Computed values

RPBE run on NiPdGeSi (Pm, monoclinic) finished: volume = 14.9 Å³/atom
GGA-PBEsol run on Hf4C3N (R-3m, rhombohedral), (11-20) facet, thickness t = 4.9 Å finished: density of states within about 0.2 eV of the Fermi level = 0.476 states/eV per atom
PBE+D3(BJ) run on Ga2Al2NP3 (C2, monoclinic), O_N, site fraction 1/4 (remark: doubtful: it includes the strain energy of another functional's geometry) finished: substitution energy = -1.16 eV
GGA-PBEsol run on TaNb3N4 (Pmm2, orthorhombic) finished: density of states within about 0.4 eV of the Fermi level = 0.203 states/eV per atom